First-principles data

Task: estimate the RPBE result for Hf_Ge^{0} in HfGeO4 (space group I41/a) (24-atom cell, μ_i = μ_i(pure element)) (remark: doubtful: it includes the strain energy of another functional's geometry).
Answer: formation enthalpy -5.32 eV

Q: What does DFT-r2SCAN give for Cu_Sn^{0} (site 4 of 6) in AuCuSn2 (space group P3m1) (36-atom cell, μ_i = μ_i(pure element)) (remark: doubtful)?
A: The formation enthalpy is 1.13 eV.

Q: What does MACE-MPA-0 (machine-learned potential) give for V_O^{0} (next to 1 Si) in Zr2GeSiO8 (space group I-4) (24-atom cell, μ_i = μ_i(pure element))?
A: The formation enthalpy is 5.59 eV.

Q: What does DFT-PBE give for a neutral In-on-Co antisite in Co3In2S2 (space group R-3m) (28-atom cell, from the pure elements) (remark: doubtful: it includes the strain energy of another functional's geometry)?
A: The formation enthalpy is 2.35 eV.